Relaxed structures from a DFT study of these cases:
- a Si vacancy with added H near the interface of amorphous SiO2 on amorphous InGaZnO4
- a Si vacancy near the interface of amorphous SiO2 on amorphous InGaZnO4

They can include metastable forms and reference structures, such as a clean host or a free molecule. Learned potentials proposed many of the starting structures, and made any amorphous part.

A periodic cell (Ga20In20O150Si34Zn20, charge +2, net moment 2 μB), relaxed in r2SCAN:
244
Lattice="11 0 0 0 11 0 0 0 26.3236" pbc="T T T"
Si 9.274 10.12 0.092
O 4.691 10.334 0.089
O 7.579 10.008 0.17
O 9.726 0.588 0.441
O 6.686 1.938 0.422
Zn 0.426 5.827 0.529
O 1.514 7.522 0.51
Zn 8.812 2.19 0.572
O 4.594 3.79 0.58
Ga 6.237 0.199 0.713
O 2.099 2.556 0.723
O 2.038 10.457 0.836
In 5.358 5.847 0.893
O 9.524 6.072 0.967
O 6.604 7.513 1.124
O 9.969 9.084 1.166
In 8.593 7.603 1.873
Ga 0.88 8.783 1.864
Zn 2.997 3.917 1.954
O 9.069 3.31 2.125
In 1.885 1.061 2.196
O 1.077 4.805 2.165
O 6.027 10.85 2.49
O 4.296 5.47 2.678
Zn 4.604 9.429 2.667
Ga 10.704 3.687 2.819
O 2.701 8.496 2.816
O 10.952 7.554 3.088
O 5.996 2.914 3.165
O 0.687 10.274 3.201
O 0.456 2.093 3.352
O 3.146 2.557 3.416
Zn 7.857 2.608 3.401
O 3.486 10.972 3.35
O 8.138 8.602 3.635
Zn 3.674 7.045 3.737
Ga 5.569 4.592 3.766
Zn 0.841 5.995 3.833
Zn 7.458 10.375 3.768
O 7.027 5.72 3.88
In 5.025 1.268 3.991
Ga 2.246 9.846 4.125
O 8.551 0.962 4.161
O 5.127 8.297 4.259
O 10.365 4.635 4.439
In 10.613 0.665 4.625
Zn 6.856 7.496 4.839
In 9.951 8.299 4.763
O 2.408 6.229 4.963
Ga 2.514 2.224 5.138
In 8.42 5.02 5.322
O 6.256 10.96 5.26
O 4.807 4.631 5.435
O 1.637 0.612 5.463
O 7.333 3.232 5.579
O 2.621 9.106 5.723
O 8.635 7.019 5.846
O 9.943 10.066 5.782
O 4.188 1.821 5.906
Zn 5.093 9.409 5.93
O 1.824 3.642 6.104
O 0.224 7.276 6.139
In 7.863 1.214 6.246
Zn 10.895 3.777 6.212
Ga 3.159 4.977 6.245
O 10.087 1.978 6.341
Ga 1.985 7.57 6.512
Ga 5.69 3.584 6.749
O 6.244 8.039 6.921
O 9.523 4.869 7.242
In 2.095 10.559 7.293
O 3.2 6.463 7.407
Ga 10.007 6.754 7.453
O 4.296 10.184 7.549
O 6.191 1.901 7.564
Ga 4.58 1.012 7.667
O 6.62 4.966 7.688
Zn 9.915 10.011 7.715
O 3.991 3.97 7.76
O 7.88 10.752 7.895
Zn 5.372 6.549 7.997
Ga 7.463 8.857 8.031
O 1.742 8.678 8.25
Zn 10.655 1.793 8.309
O 8.765 2.319 8.255
O 9.212 8.254 8.271
O 0.358 0.029 8.419
O 2.85 1.308 8.385
Ga 8.08 4.093 8.497
Ga 2.62 3.121 8.611
O 0.426 6.26 8.707
O 0.779 3.342 8.817
Ga 7.053 1.081 9.254
In 2.352 6.987 9.417
O 4.506 7.528 9.478
O 5.197 0.628 9.643
Ga 10.879 4.781 9.601
In 4.798 9.55 9.704
O 7.069 2.993 9.795
O 9.036 4.976 9.843
O 6.864 8.916 9.773
Zn 0.969 9.59 9.939
O 3.451 3.122 10.351
Zn 5.361 3.799 10.477
O 6.211 5.635 10.707
O 2.932 10.11 10.744
O 3.308 5.788 10.839
O 10.368 10.199 10.818
O 7.796 0.456 10.859
In 3.262 1.125 10.938
O 1.393 8.004 11.135
In 8.439 9.415 11.065
Ga 8 5.739 11.2
O 9.909 2.365 11.326
O 0.57 4.941 11.311
Ga 4.834 6.715 11.295
Zn 2.419 4.269 11.558
O 8.831 7.309 11.669
Ga 10.682 0.748 11.793
In 7.893 2.395 11.772
O 1.387 1.457 11.945
O 5.799 2.603 12.024
O 4.815 8.537 11.972
Zn 10.522 3.773 12.514
O 7.972 4.438 12.528
In 0.361 6.8 12.477
In 2.711 8.889 12.662
O 3.755 1.382 13.047
O 7.471 9.257 13.246
O 4.827 5.789 13.263
Ga 5.646 9.559 13.313
Si 5.279 1.851 13.377
O 2.361 6.848 13.427
O 9.951 10.885 13.352
O 6.048 0.383 13.461
O 2.623 4.164 13.475
Zn 8.54 7.693 13.635
O 10.432 5.381 13.676
O 10.426 8.256 13.721
O 1.407 10.027 13.81
O 8.354 1.938 13.935
Si 3.302 5.6 13.933
Zn 7.981 0.054 13.998
In 1.968 2.051 13.953
O 10.943 2.655 14.083
In 6.542 4.644 14.063
Si 10.861 9.763 14.153
O 4.189 9.26 14.43
O 5.555 2.897 14.561
O 8.155 6.209 14.741
Si 9.559 2.453 14.904
Si 9.549 5.396 15.037
O 9.025 3.904 15.422
O 3.426 5.635 15.538
O 10.321 9.934 15.697
O 2.294 1.661 15.873
Si 4.242 9.587 16.043
O 5.987 5.501 16.081
O 9.858 1.493 16.161
O 10.491 5.936 16.224
O 5.427 10.677 16.157
O 7.902 10.869 16.397
Si 9.534 10.983 16.641
O 2.907 10.198 16.697
O 4.772 8.254 16.797
Si 3.328 5.075 17.046
O 6.882 5.473 17.012
Si 2.537 0.751 17.147
Si 6.501 0.26 17.202
O 4.162 3.702 17.155
O 6.235 1.85 17.37
O 1.752 4.919 17.398
Si 0.289 5.62 17.59
O 6.721 6.553 17.892
Si 4.855 2.503 17.988
Si 5.165 7.289 18.017
O 1.259 0.741 18.132
O 3.787 1.294 18.054
O 4.054 6.128 18.081
O 9.868 10.749 18.186
O 0.517 7.077 18.254
O 10.37 4.661 18.511
O 6.431 10.531 18.646
Si 10.918 0.694 19.012
O 10.144 2.106 19.155
O 5.628 8.118 19.318
O 5.292 3.094 19.432
O 2.562 8.218 19.55
Si 10.249 3.604 19.73
Si 1.133 7.45 19.687
Si 5.809 9.664 19.866
O 4.293 10.043 20.294
O 3.041 3.983 20.396
O 0.233 0.081 20.459
O 1.385 6.091 20.507
O 0.139 8.439 20.492
O 0.558 3.618 20.656
Si 4.622 3.868 20.675
O 8.985 4.012 20.673
O 5.152 5.398 20.831
Si 3.284 8.903 20.844
Si 1.723 4.623 21.061
O 6.678 9.817 21.206
Si 0.563 9.769 21.332
O 4.007 7.722 21.705
O 2.139 9.643 21.706
O 4.886 3.056 22.042
Si 4.95 6.451 22.05
Si 8.748 3.955 22.272
O 6.43 6.979 22.378
O 7.461 3.047 22.584
O 1.878 4.761 22.657
O 10.769 9.855 22.712
O 5.989 0.847 22.839
O 8.843 8.067 22.827
Si 6.69 10.391 22.751
Si 6.023 2.442 23.01
O 10.101 3.43 22.983
O 8.496 5.429 22.966
O 8.267 10.632 23.079
Si 7.804 6.895 23.186
O 4.315 5.619 23.316
Si 9.373 9.504 23.396
O 6.022 9.383 23.804
Si 2.865 5.1 23.877
O 5.678 2.87 24.538
Si 10.517 3.461 24.552
O 2.301 6.384 24.71
O 0.685 2.377 24.811
O 2.909 3.739 24.777
O 7.521 6.931 24.797
O 9.635 9.453 24.984
O 2.934 0.956 25.149
O 10.855 4.955 25.142
O 2.776 9.13 25.078
O 9.079 3.202 25.302
Si 2.19 2.409 25.424
In 8.659 5.295 25.618
In 6.153 8.482 25.606
Si 2.707 7.611 25.69
Si 3.094 10.508 25.91
Si 5.893 3.239 26.095
O 4.264 7.318 26.157
O 6.823 4.582 26.294

A periodic cell (Ga20In20O150Si34Zn20), relaxed in r2SCAN:
244
Lattice="11 0 0 0 11 0 0 0 26.3236" pbc="T T T"
O 4.757 10.353 0.018
Si 9.298 10.112 0.082
O 7.606 10.009 0.161
O 9.75 0.59 0.374
O 6.715 1.938 0.411
Zn 0.453 5.833 0.548
O 1.543 7.539 0.51
Zn 8.842 2.188 0.596
O 4.627 3.8 0.565
Ga 6.272 0.201 0.723
O 2.158 2.57 0.705
O 2.122 10.492 0.814
In 5.391 5.846 0.908
O 9.55 6.083 0.957
O 6.646 7.506 1.115
O 9.988 9.092 1.17
In 8.629 7.605 1.893
Ga 0.917 8.766 1.904
Zn 3.007 3.929 1.972
O 9.049 3.31 2.14
In 1.936 1.069 2.186
O 1.08 4.802 2.166
O 6.062 10.816 2.486
O 4.314 5.464 2.675
Zn 4.638 9.416 2.718
Ga 10.697 3.68 2.82
O 2.727 8.504 2.829
O 5.996 2.896 3.141
O 10.959 7.537 3.086
O 0.736 10.278 3.156
O 0.444 2.067 3.258
O 3.539 10.974 3.345
O 3.151 2.558 3.414
Zn 7.866 2.594 3.455
O 8.15 8.575 3.657
Ga 5.578 4.566 3.776
Zn 3.681 7.04 3.754
Zn 7.472 10.351 3.813
O 7.035 5.692 3.9
Zn 0.827 5.97 3.877
In 5.074 1.252 4.026
Ga 2.269 9.892 4.147
O 8.561 0.922 4.162
O 5.146 8.271 4.283
O 10.354 4.627 4.434
In 10.642 0.668 4.598
In 9.96 8.253 4.785
O 2.421 6.21 4.95
Zn 6.86 7.458 4.874
Ga 2.562 2.226 5.152
O 6.266 10.937 5.279
O 1.718 0.583 5.403
O 4.799 4.62 5.435
In 8.405 4.983 5.385
O 7.326 3.194 5.53
O 2.615 9.081 5.716
O 10.117 10.014 5.766
O 4.237 1.854 5.918
O 8.628 6.99 5.86
Zn 5.123 9.39 5.966
O 1.833 3.635 6.091
O 0.224 7.167 6.12
O 10.155 1.939 6.226
Zn 10.894 3.736 6.21
In 7.968 1.258 6.311
Ga 3.156 4.98 6.262
Ga 1.962 7.565 6.518
Ga 5.648 3.549 6.754
O 6.247 7.999 6.955
O 9.526 4.814 7.27
In 2.084 10.555 7.281
O 3.16 6.457 7.415
Ga 10.007 6.701 7.47
O 4.283 10.171 7.549
O 6.197 1.899 7.567
Ga 4.605 0.99 7.723
O 6.632 4.926 7.66
Zn 9.925 9.984 7.699
O 3.964 3.968 7.776
O 7.934 10.684 7.845
Ga 7.483 8.838 8.037
Zn 5.424 6.515 8.103
Zn 10.541 1.776 8.23
O 1.688 8.67 8.22
O 2.847 1.303 8.342
O 8.649 2.212 8.347
O 9.23 8.216 8.261
O 0.352 0.037 8.406
Ga 2.57 3.102 8.598
Ga 8.012 3.988 8.589
O 0.402 6.23 8.726
O 0.724 3.308 8.791
Ga 7.13 1.209 9.266
In 2.321 6.993 9.409
O 4.463 7.551 9.488
O 5.216 0.63 9.631
Ga 10.821 4.739 9.587
In 4.81 9.562 9.724
O 6.872 8.899 9.781
O 6.908 3.088 9.887
O 8.981 4.962 9.873
Zn 0.941 9.634 9.926
O 3.363 3.11 10.35
Zn 5.245 3.855 10.534
O 6.17 5.718 10.674
O 2.901 10.132 10.733
O 3.285 5.757 10.793
O 10.332 10.241 10.814
O 7.763 0.501 10.895
In 3.24 1.136 10.98
O 1.346 8.03 11.1
In 8.408 9.455 11.084
Ga 7.941 5.751 11.232
O 0.515 4.947 11.291
Ga 4.771 6.715 11.347
O 9.799 2.419 11.381
Zn 2.347 4.279 11.549
O 8.848 7.303 11.687
Ga 10.609 0.806 11.779
In 7.769 2.462 11.831
O 1.323 1.507 11.934
O 5.653 2.548 12.027
O 4.766 8.565 11.97
In 0.237 6.836 12.401
Zn 10.499 3.792 12.536
O 7.806 4.494 12.599
In 2.656 8.897 12.655
O 3.678 1.314 13.106
O 4.713 5.824 13.215
O 7.438 9.266 13.223
Ga 5.605 9.556 13.327
O 9.906 10.92 13.346
Si 5.2 1.832 13.413
O 2.257 6.864 13.377
O 6.002 0.374 13.478
O 2.55 4.172 13.463
O 10.385 5.4 13.653
Zn 8.516 7.724 13.667
O 10.409 8.306 13.705
O 1.381 10.086 13.784
Si 3.205 5.629 13.91
Zn 7.939 0.078 13.978
O 8.299 1.962 13.976
In 1.911 2.061 13.966
O 10.897 2.663 14.104
Si 10.839 9.809 14.134
In 6.464 4.712 14.225
O 4.155 9.243 14.444
O 5.488 2.875 14.577
O 8.216 6.309 14.839
Si 9.511 2.488 14.928
Si 9.559 5.433 15.059
O 9.007 3.945 15.433
O 3.286 5.677 15.514
O 10.333 9.983 15.69
O 2.206 1.675 15.897
O 5.793 5.497 16
Si 4.225 9.582 16.055
O 5.408 10.685 16.148
O 9.815 1.531 16.193
O 10.614 5.883 16.192
O 7.894 10.86 16.386
Si 9.52 0.007 16.637
O 2.884 10.216 16.682
O 4.751 8.287 16.838
Si 3.406 5.116 17.026
Si 2.526 0.761 17.148
O 4.128 3.682 17.128
O 6.723 5.327 17.05
Si 6.492 0.263 17.182
O 6.246 1.854 17.346
O 1.837 4.952 17.487
Si 0.357 5.605 17.589
O 6.812 6.624 17.683
Si 4.862 2.516 17.947
O 3.802 1.292 18.024
Si 5.301 7.258 17.959
O 4.14 6.134 18.078
O 1.28 0.735 18.182
O 9.868 10.759 18.18
O 0.496 7.077 18.261
O 10.421 4.643 18.502
O 6.446 10.549 18.635
Si 10.918 0.685 19.022
O 10.152 2.098 19.185
O 5.69 8.111 19.298
O 5.292 3.077 19.41
O 2.558 8.223 19.529
Si 10.28 3.607 19.726
Si 1.14 7.444 19.677
Si 5.839 9.644 19.834
O 4.322 10.031 20.271
O 3.069 3.978 20.432
O 0.211 0.061 20.474
O 1.408 6.092 20.505
O 0.152 8.422 20.507
O 0.585 3.616 20.665
Si 4.655 3.857 20.657
O 9.023 4.029 20.677
O 5.196 5.381 20.819
Si 3.307 8.896 20.807
Si 1.745 4.629 21.064
O 6.702 9.825 21.185
Si 0.586 9.753 21.334
O 4.025 7.712 21.671
O 2.168 9.644 21.681
O 4.939 3.043 22.024
Si 4.977 6.448 22.017
Si 8.783 3.954 22.273
O 6.455 6.975 22.36
O 7.51 3.026 22.581
O 1.882 4.785 22.663
O 10.816 9.825 22.732
Si 6.728 10.379 22.73
O 8.873 8.05 22.813
O 6.031 0.837 22.852
Si 6.065 2.434 23.004
O 10.134 3.439 22.992
O 8.509 5.421 22.974
O 8.311 10.617 23.053
Si 7.82 6.892 23.179
O 4.336 5.627 23.29
Si 9.404 9.483 23.391
O 6.077 9.36 23.782
Si 2.89 5.119 23.866
O 5.718 2.878 24.527
Si 10.555 3.473 24.561
O 2.34 6.402 24.71
O 0.73 2.393 24.805
O 2.951 3.755 24.757
O 7.538 6.934 24.788
O 9.645 9.419 24.98
O 2.982 0.976 25.11
O 10.892 4.971 25.142
O 2.818 9.141 25.066
O 9.125 3.209 25.322
Si 2.24 2.425 25.412
In 8.687 5.303 25.615
In 6.18 8.493 25.608
Si 2.74 7.629 25.696
Si 3.152 10.53 25.882
Si 5.927 3.244 26.089
O 4.295 7.328 26.168
O 6.856 4.586 26.285

A periodic cell (Ga20In20O150Si34Zn20, charge -3, net moment 1 μB), relaxed in r2SCAN:
244
Lattice="11 0 0 0 11 0 0 0 26.3236" pbc="T T T"
O 6.951 4.587 0.035
O 4.402 7.322 0.03
Si 9.389 10.147 0.026
O 9.859 0.635 0.208
O 7.71 10.048 0.16
O 6.761 1.928 0.396
Zn 0.554 5.803 0.48
Zn 8.899 2.173 0.593
O 2.172 2.551 0.629
O 4.697 3.829 0.583
O 1.618 7.525 0.571
Ga 6.329 0.192 0.736
O 9.68 6.125 0.84
O 2.275 10.516 0.827
O 6.827 7.523 1.078
O 10.129 9.169 1.115
In 5.6 5.819 1.219
In 8.83 7.652 1.783
Zn 2.856 3.966 1.885
O 8.964 3.405 2.038
Ga 0.942 8.749 1.97
O 0.974 4.795 2.14
In 1.916 1.089 2.168
O 6.044 10.701 2.465
O 3.998 5.415 2.645
Ga 10.593 3.681 2.819
Zn 4.569 9.381 2.758
O 2.698 8.521 2.896
O 0.271 2.01 3.058
O 5.82 2.742 3.081
O 10.89 7.548 3.119
O 0.753 10.332 3.078
O 6.617 5.515 3.163
O 2.955 2.625 3.36
Zn 7.753 2.752 3.366
O 3.545 10.978 3.412
O 8.148 8.587 3.461
Ga 5.241 4.373 3.683
Zn 7.607 10.369 3.703
Zn 3.521 6.976 3.786
Zn 0.699 5.918 3.898
O 8.523 1.022 3.968
In 5.177 1.071 4.096
Zn 6.76 7.219 4.133
Ga 2.214 9.97 4.195
O 5.082 8.162 4.276
In 10.572 0.676 4.507
O 10.311 4.553 4.464
In 9.757 8.125 4.856
O 2.276 6.163 5.018
Ga 2.576 2.232 5.119
O 1.641 0.643 5.333
O 7.254 3.139 5.336
O 6.447 10.812 5.269
O 4.768 4.694 5.428
O 8.181 6.837 5.383
O 9.799 10.029 5.595
O 1.898 9.041 5.669
O 4.302 1.986 5.772
In 8.224 4.885 5.774
Zn 5.469 9.158 6.033
In 7.938 1.215 6.223
O 10.045 1.908 6.182
O 1.87 3.563 6.232
O -0.001 7.092 6.207
Zn 10.883 3.717 6.256
Ga 3.153 4.999 6.351
Ga 1.77 7.482 6.558
Ga 5.506 3.404 6.677
O 4.096 10.18 6.878
O 9.636 4.891 7.286
In 1.999 10.483 7.257
O 6.156 1.785 7.446
O 6.329 8.038 7.386
O 6.728 4.689 7.498
O 3.017 6.465 7.456
Zn 9.859 9.947 7.53
Ga 4.643 0.723 7.657
O 3.977 3.905 7.843
Ga 10.134 6.631 7.779
O 7.955 10.661 7.912
O 2.89 1.202 8.103
Zn 10.385 1.686 8.22
O 9.242 8.18 8.184
O 1.586 8.619 8.301
O 0.241 10.973 8.336
O 8.527 2.198 8.36
Ga 2.397 2.941 8.384
Zn 5.731 6.529 8.433
Ga 7.532 8.896 8.46
O 0.531 3.228 8.62
Ga 7.708 3.829 8.855
O 0.471 6.122 8.938
Ga 7.149 1.042 9.168
O 5.42 0.228 9.338
In 2.429 7.01 9.495
O 4.498 7.654 9.634
Ga 10.742 4.58 9.656
O 8.894 4.794 9.857
Zn 0.63 9.391 9.897
O 6.59 2.811 9.981
Zn 4.807 3.864 10.136
O 6.185 5.526 10.079
O 2.851 2.961 10.17
O 7.099 8.941 10.242
In 5.027 9.514 10.438
O 3.43 5.508 10.607
O 7.849 0.457 10.863
O 10.276 10.21 10.913
O 1.424 8.009 11.146
O 3.175 10.294 11.139
Ga 7.859 5.829 11.188
Ga 4.899 6.555 11.303
O 9.229 7.085 11.262
In 3.115 1.29 11.385
O 9.542 2.271 11.439
O 0.357 4.775 11.385
Zn 2.26 4.261 11.538
In 8.646 9.057 11.791
Ga 10.524 0.775 11.908
O 4.63 2.91 11.904
In 7.482 2.335 11.951
O 1.19 1.537 12.168
O 4.604 8.295 12.183
O 6.589 6.751 12.269
In 0.076 6.814 12.382
O 7.82 4.36 12.467
Zn 10.06 3.839 12.589
In 2.658 8.909 12.841
O 6.065 1.106 12.957
O 4.353 5.755 13.089
Si 4.941 2.235 13.363
O 10.135 8.418 13.408
O 7.231 9.39 13.386
O 9.75 10.962 13.412
O 2.265 4.226 13.507
O 3.563 1.408 13.646
O 2.006 6.887 13.551
Ga 5.834 8.187 13.631
O 10.194 5.447 13.75
In 6.278 5.113 13.794
O 1.238 10.02 13.842
Zn 7.458 0.152 14.045
Si 2.975 5.635 13.951
O 10.654 2.678 14.096
Si 10.671 9.776 14.095
In 1.695 2.252 14.158
O 8.119 1.932 14.316
O 5.48 3.327 14.397
O 4.228 9.115 14.55
O 6.269 6.867 14.882
Si 9.397 2.489 15.108
Si 10.01 5.347 15.355
O 3.419 5.66 15.517
O 9.101 3.998 15.669
O 10.259 9.87 15.686
Zn 7.744 7.296 16.019
Si 4.171 9.826 16.001
O 0.485 5.154 16.064
O 9.396 6.621 16.05
O 5.514 10.764 16.113
O 1.999 2.269 16.151
O 9.885 1.475 16.292
O 2.883 10.764 16.294
O 7.962 10.784 16.64
Si 9.579 10.933 16.678
O 4.718 3.899 17.032
Si 3.807 5.232 17.014
Si 2.544 1.133 17.11
O 4.224 8.777 17.232
Si 6.54 0.232 17.269
O 6.79 8.139 17.317
O 6.431 1.851 17.398
Si 0.85 5.348 17.609
O 2.417 4.968 17.828
O 4.721 6.318 17.79
O 3.883 1.575 17.936
Si 5.103 2.627 17.924
Si 5.359 7.806 17.885
O 0.694 6.885 18.164
O 10.102 10.659 18.181
O 1.461 0.829 18.28
O 10.84 4.442 18.511
O 6.266 10.659 18.763
Si 0.07 0.632 19.033
O 10.232 1.995 19.286
O 5.426 3.116 19.442
O 5.561 8.183 19.488
Si 1.189 7.337 19.622
O 2.625 8.097 19.581
Si 10.481 3.504 19.764
Si 5.758 9.722 19.971
O 0.161 8.348 20.377
O 3.169 3.991 20.499
O 1.366 6.012 20.531
O 4.248 10.055 20.493
O 0.38 10.98 20.469
O 9.184 4.034 20.614
Si 4.752 3.842 20.696
O 0.728 3.486 20.787
O 5.306 5.355 20.867
Si 3.323 8.785 20.88
Si 1.825 4.596 21.129
Si 0.604 9.626 21.291
O 6.697 9.919 21.265
O 4.029 7.618 21.768
O 2.131 9.413 21.768
O 5.011 2.994 22.044
Si 5.049 6.411 22.063
Si 8.86 3.944 22.199
O 6.505 7.002 22.363
O 7.584 3.002 22.479
O 1.983 4.849 22.712
O 10.801 9.768 22.659
O 8.901 8.033 22.775
Si 6.759 10.393 22.823
O 8.555 5.407 22.87
O 6.091 0.854 23.021
Si 6.16 2.456 23.039
O 10.184 3.421 22.952
O 8.349 10.613 23.108
Si 7.875 6.861 23.159
O 4.461 5.573 23.347
Si 9.425 9.449 23.38
O 6.131 9.325 23.831
Si 3.012 5.087 23.926
O 5.864 2.997 24.529
Si 10.619 3.442 24.516
O 0.8 2.354 24.703
O 3.056 3.668 24.712
O 2.5 6.327 24.85
O 7.621 6.878 24.761
O 3.038 0.923 25.049
O 9.706 9.364 24.957
O 10.983 4.929 25.085
O 2.923 9.077 25.116
O 9.192 3.182 25.28
Si 2.293 2.366 25.352
In 8.742 5.253 25.616
In 6.235 8.448 25.651
Si 2.871 7.59 25.82
Si 3.255 10.507 25.871
Si 5.994 3.283 26.125
O 4.866 10.358 26.266

A periodic cell (Ga20In20O150Si34Zn20, charge +1, net moment 1 μB), relaxed in r2SCAN:
244
Lattice="11 0 0 0 11 0 0 0 26.3236" pbc="T T T"
O 4.745 10.348 0.029
Si 9.293 10.11 0.084
O 7.599 10.007 0.157
O 9.745 0.586 0.382
O 6.708 1.938 0.42
Zn 0.446 5.833 0.543
O 1.534 7.537 0.513
Zn 8.836 2.184 0.591
O 4.614 3.797 0.577
Ga 6.267 0.199 0.723
O 2.145 2.562 0.708
O 2.108 10.48 0.82
In 5.38 5.847 0.909
O 9.544 6.081 0.961
O 6.633 7.508 1.123
O 9.982 9.089 1.172
In 8.619 7.604 1.89
Ga 0.913 8.77 1.899
Zn 3.007 3.922 1.968
O 9.06 3.309 2.133
In 1.935 1.063 2.187
O 1.087 4.802 2.161
O 6.059 10.818 2.488
O 4.314 5.464 2.683
Zn 4.635 9.415 2.707
Ga 10.707 3.677 2.814
O 2.725 8.5 2.832
O 6.003 2.899 3.148
O 10.964 7.538 3.088
O 0.733 10.274 3.166
O 0.462 2.073 3.276
O 3.536 10.971 3.346
O 3.161 2.557 3.418
Zn 7.87 2.592 3.437
O 8.151 8.573 3.658
Ga 5.582 4.57 3.775
Zn 3.683 7.039 3.753
Zn 7.476 10.352 3.804
O 7.041 5.695 3.898
Zn 0.84 5.973 3.858
In 5.072 1.253 4.02
Ga 2.272 9.882 4.146
O 8.564 0.926 4.151
O 5.146 8.275 4.278
O 10.365 4.631 4.428
In 10.643 0.661 4.592
In 9.965 8.253 4.782
Zn 6.864 7.462 4.862
O 2.422 6.208 4.96
Ga 2.554 2.217 5.146
O 6.274 10.944 5.277
O 1.715 0.575 5.413
O 4.809 4.619 5.439
In 8.418 4.987 5.369
O 7.334 3.2 5.543
O 2.63 9.081 5.722
O 10.077 10.02 5.763
O 4.228 1.842 5.923
O 8.64 6.99 5.868
Zn 5.126 9.403 5.948
O 1.839 3.622 6.107
O 0.235 7.194 6.136
O 10.161 1.934 6.221
Zn 10.898 3.731 6.188
In 7.974 1.25 6.293
Ga 3.164 4.966 6.256
Ga 1.983 7.557 6.512
Ga 5.671 3.549 6.748
O 6.248 8.004 6.933
O 9.537 4.809 7.261
In 2.093 10.552 7.282
O 3.2 6.454 7.411
Ga 10.015 6.698 7.467
O 6.204 1.891 7.562
O 4.299 10.175 7.553
Ga 4.605 0.999 7.709
O 6.632 4.926 7.671
Zn 9.926 9.979 7.692
O 3.977 3.962 7.779
O 7.924 10.681 7.854
Zn 5.383 6.518 8.016
Ga 7.486 8.824 8.024
Zn 10.556 1.771 8.216
O 1.724 8.662 8.235
O 8.661 2.202 8.34
O 9.235 8.211 8.276
O 0.358 0.024 8.404
O 2.856 1.293 8.378
Ga 2.582 3.101 8.595
Ga 8.03 3.979 8.561
O 0.428 6.22 8.723
O 0.742 3.291 8.811
Ga 7.146 1.184 9.23
In 2.34 6.98 9.411
O 4.491 7.543 9.476
Ga 10.85 4.731 9.587
O 5.22 0.639 9.65
In 4.818 9.567 9.694
O 9.009 4.947 9.847
O 6.872 8.884 9.771
O 6.918 3.071 9.874
Zn 0.955 9.609 9.913
O 3.386 3.121 10.359
Zn 5.263 3.847 10.507
O 6.204 5.692 10.74
O 2.92 10.113 10.735
O 3.313 5.778 10.834
O 10.357 10.215 10.818
O 7.774 0.482 10.875
In 3.247 1.125 10.935
In 8.431 9.436 11.037
O 1.369 8.015 11.115
Ga 7.995 5.753 11.193
O 0.528 4.945 11.306
Ga 4.816 6.75 11.289
O 9.854 2.396 11.358
Zn 2.367 4.284 11.556
O 8.876 7.307 11.667
Ga 10.645 0.782 11.768
In 7.825 2.44 11.763
O 1.357 1.466 11.937
O 4.788 8.557 11.976
O 5.751 2.711 12.142
In 0.28 6.829 12.426
Zn 10.469 3.805 12.531
O 7.966 4.472 12.552
In 2.676 8.895 12.645
O 3.722 1.375 13.063
O 7.45 9.271 13.214
O 4.784 5.796 13.276
Ga 5.623 9.577 13.308
O 9.94 10.918 13.348
Si 5.232 1.863 13.435
O 2.314 6.857 13.407
O 6.021 0.401 13.462
O 2.586 4.171 13.475
Zn 8.518 7.713 13.629
O 10.419 5.411 13.689
O 10.405 8.288 13.719
O 1.395 10.048 13.809
Zn 7.974 0.082 13.91
O 8.311 1.969 13.95
In 1.925 2.057 13.94
Si 3.252 5.615 13.926
In 6.466 4.602 14.017
O 10.909 2.676 14.097
Si 10.847 9.791 14.146
O 4.173 9.272 14.433
O 5.494 2.876 14.655
O 8.14 6.25 14.755
Si 9.522 2.48 14.912
Si 9.521 5.426 15.04
O 9 3.932 15.432
O 3.368 5.653 15.537
O 10.317 9.969 15.695
O 2.265 1.682 15.867
O 5.953 5.546 16.026
Si 4.224 9.606 16.039
O 9.821 1.521 16.175
O 10.474 5.946 16.234
O 5.406 10.698 16.162
O 7.887 10.868 16.413
Si 9.514 0.004 16.638
O 2.889 10.219 16.693
O 4.75 8.278 16.805
Si 3.303 5.088 17.043
O 6.813 5.458 16.981
Si 2.521 0.772 17.137
Si 6.491 0.271 17.2
O 4.157 3.729 17.159
O 6.231 1.861 17.377
O 1.733 4.913 17.417
Si 0.273 5.625 17.593
O 6.689 6.547 17.869
O 3.774 1.316 18.041
Si 4.848 2.519 17.978
Si 5.147 7.3 18.011
O 1.254 0.762 18.138
O 4.027 6.149 18.073
O 9.862 10.763 18.182
O 0.516 7.082 18.256
O 10.354 4.673 18.524
O 6.419 10.542 18.646
Si 10.911 0.701 19.011
O 10.14 2.113 19.171
O 5.623 8.123 19.314
O 5.288 3.099 19.427
O 2.565 8.232 19.546
Si 10.245 3.613 19.739
Si 1.143 7.452 19.683
Si 5.809 9.668 19.863
O 4.296 10.053 20.299
O 3.042 3.962 20.419
O 0.229 0.076 20.454
O 1.413 6.094 20.497
O 0.146 8.432 20.496
O 0.557 3.633 20.662
Si 4.627 3.865 20.678
O 8.985 4.015 20.688
O 5.142 5.401 20.82
Si 3.288 8.911 20.843
Si 1.73 4.628 21.067
O 6.687 9.819 21.198
Si 0.565 9.768 21.331
O 4.015 7.729 21.699
O 2.141 9.649 21.704
O 4.916 3.055 22.04
Si 4.957 6.455 22.041
Si 8.76 3.948 22.289
O 6.445 6.966 22.357
O 7.485 3.024 22.599
O 1.879 4.785 22.661
O 10.774 9.849 22.711
Si 6.7 10.379 22.749
O 5.998 0.836 22.845
O 8.852 8.055 22.815
Si 6.04 2.432 23.018
O 10.119 3.433 22.992
O 8.497 5.42 22.979
O 8.277 10.619 23.078
Si 7.807 6.891 23.187
O 4.324 5.627 23.306
Si 9.38 9.487 23.397
O 6.04 9.355 23.787
Si 2.876 5.115 23.878
O 5.692 2.866 24.541
Si 10.541 3.468 24.563
O 2.322 6.4 24.713
O 0.715 2.387 24.806
O 2.934 3.75 24.762
O 7.524 6.933 24.794
O 9.645 9.419 24.98
O 2.969 0.968 25.114
O 10.88 4.965 25.142
O 2.809 9.136 25.067
O 9.108 3.207 25.318
Si 2.224 2.416 25.415
In 8.676 5.3 25.623
In 6.164 8.492 25.616
Si 2.729 7.625 25.698
Si 3.141 10.523 25.886
Si 5.913 3.24 26.1
O 4.284 7.322 26.167
O 6.841 4.585 26.286
